First-principles data

Q: What does PET-MAD-S 1.6 (machine-learned potential) give for Ca₄ClF₇ in Pm, No. 6 (remark: doubtful: the cell and its end members may not have kept one structure)?
A: The mixing enthalpy with respect to Pnma CaF₂ and Pnma CaCl₂ is 66.60 meV per atom.

Task: estimate the r2SCAN+D3(BJ)-ATM result for Ca₄Cl₅F₃ in Pm, No. 6 (remark: doubtful: it includes the strain energy of another functional's geometry).
Answer: mixing enthalpy with respect to Pnma CaF₂ and Pnma CaCl₂ 37.57 meV per atom

Q: What does PET-MAD-S 1.6 (machine-learned potential) give for Ca₂Cl₃F in Pmn2₁, No. 31 (remark: doubtful: the cell and its end members may not have kept one structure)?
A: The mixing enthalpy with respect to Pnma CaF₂ and Pnma CaCl₂ is 22.86 meV per atom.